First-principles data

r2SCAN+U predicts that AgNiF6 [P21/c] (at 300 K) has a κL,a of 6.8 W m-1 K-1, a lattice contribution to the b-axis thermal conductivity of 7.8 W m-1 K-1 and a lattice thermal conductivity along the c axis of 6.8 W m-1 K-1.
r²SCAN gives caesium zirconate [Cmcm, #63] an RMS atomic displacement (O, a axis, 298 K) of 0.149 angstrom, an rms displacement of O along the b axis at 298 K of 0.138 angstrom and a square root of the c-axis mean-square displacement (MSD) of O at 298 K of 0.131 angstrom.
r2SCAN+U predicts that MnTiTeO6 [P-31c, #163] (at T = 300 K) has a cutoff frequency for 50% of the phonon heat transport of 71 cm⁻¹ and a cutoff frequency for 90% of the phonon heat transport of 195 cm⁻¹.
r²SCAN predicts that KBiW2O8 [C2/c] (remark: without LO-TO splitting) has a highest Γ-point phonon frequency of 933 cm⁻¹.
r2SCAN+rVV10 predicts that NiAs-type magnesium telluride has a phonon free energy Fph(50 K) of 25 meV per atom, a phonon free energy Fph(100 K) of 20 meV per atom, a phonon free energy Fph(200 K) of -2 meV per atom, a phonon free energy Fph(298 K) of -37 meV per atom, a phonon free energy Fph(600 K) of -185 meV per atom and a phonon free energy Fph(1000 K) of -441 meV per atom.
r2SCAN with spin–orbit coupling gives hole transport in AgCuCdSiTe4 [I-4, #82] (remark: The undoped crystal's own electrons and holes change the coefficient by 10 μV/K or more up to 10¹⁸ per cm³ at 600 K and up to 10¹⁹ at 900 K, and the second set's often at heavier doping and lower temperature too. Those values, of which some even have their sign reversed, hang on the gap, and on giving electrons and holes the same relaxation time. r2SCAN usually makes a gap too narrow. HSE06 gives these bands a gap of 0.96 eV) a Seebeck coefficient at 900 K and a carrier concentration of 1e+18 cm⁻³ of -45 μV/K, a Seebeck coefficient at 900 K and a carrier concentration of 1e+19 cm⁻³ of 371 μV/K, a Seebeck coefficient at 900 K and a carrier concentration of 1e+20 cm⁻³ of 238 μV/K and a Seebeck coefficient at 900 K and a carrier concentration of 1e+21 cm⁻³ of 108 μV/K.
r²SCAN gives Na2PtS2 [Cmc21] an average on-site force constant of Na of 33 N/m, an average on-site force constant of Pt of 234 N/m and an average on-site force constant of S of 137 N/m.
When BiVO4 (phase not stated) is measured, the refractive index is 2.45 (single crystal, at 670 nm, mean refractive index). r²SCAN predicts that bismuth orthovanadate [C2, #5] has a high-frequency dielectric constant of 4.53, an ionic permittivity of 12.7, a RI of 2.13, a birefringence of 0.287, a below-gap reflectance of 0.130 and an electronic polarisability of 12.0 Å³ per formula unit.
HSE06 with spin–orbit coupling predicts that hole transport in Ag2BeSiSe4 [I-4, #82] has a Seebeck coefficient at 600 K and a carrier concentration of 1e+18 cm⁻³ of 721 μV/K, a Seebeck coefficient at 600 K and a carrier concentration of 1e+19 cm⁻³ of 524 μV/K, a Seebeck coefficient at 600 K and a carrier concentration of 1e+20 cm⁻³ of 332 μV/K and a Seebeck coefficient at 600 K and a carrier concentration of 1e+21 cm⁻³ of 158 μV/K.
HSE06 with spin–orbit coupling gives electrons in Nb2Ru3Sn2 [R3m] a Seebeck coefficient at 900 K and a carrier concentration of 1e+18 cm⁻³ of -260 μV/K, a Seebeck coefficient at 900 K and a carrier concentration of 1e+19 cm⁻³ of -375 μV/K, a Seebeck coefficient at 900 K and a carrier concentration of 1e+20 cm⁻³ of -206 μV/K and a Seebeck coefficient at 900 K and a carrier concentration of 1e+21 cm⁻³ of -66 μV/K.
r²SCAN gives distrontium cerium oxide [Pbam, #55] an RMS atomic displacement (O, a axis, 298 K) of 0.087 angstrom, an rms displacement of O along the b axis at 298 K of 0.094 angstrom and a square root of the c-axis mean-square displacement (MSD) of O at 298 K of 0.086 angstrom.
r²SCAN predicts that dinickel silicide [Pmmn, #59] has a critical temperature for superconductivity with Coulomb parameter μ* = 0.10 of 0.00 K and a critical temperature for superconductivity with Coulomb parameter μ* = 0.16 of 0.00 K.
r2SCAN+rVV10 and r2SCAN gives AsS2 [P21] a stiffness matrix element C46 of -1.3 GPa.
r²SCAN gives WTeO6 [R-3, #148] (at T = 600 K) a third- to second-order force ratio F3/F2 in percent at classical thermal displacements of 18, a percentage of the inverse lifetime of heat-carrying phonons due to four-phonon collisions of 8 and a percent of lattice heat conduction due to interband phonon tunneling of 5.
r²SCAN predicts that Mg2HfSnO6 [R3, #146] has a Fröhlich α (electrons) of 1.68, a binding energy of the electron polaron of 134 meV, an electron polaron effective mass of 0.59 m0 and a mean longitudinal optical phonon energy of 78 meV.
r2SCAN and r2SCAN+rVV10 predicts that BaAg2SnSe3S [P1, #1] has a total (electronic + ionic) dielectric constant of 12.